amorphous SiO2 with 2.1 OSiMe3 and 2.1 OH per nm², recoil ejection of CH3 from the surface, surface-normal impulse toward the vacuum on all of CH3, linked to the slab by 1 C–Si bond, its C located 0.92 Å below the uppermost atom, 1.45 nm² cell at 0 K by r2SCAN molecular dynamics (remark: not checked against measurements; a learned potential made the glass) => outward translational energy of desorbed CH3 (estimated, 4.962 eV recoil) 0.05 eV, outward translational energy of desorbed CH3 (estimated, 6.305 eV recoil) 1.67 eV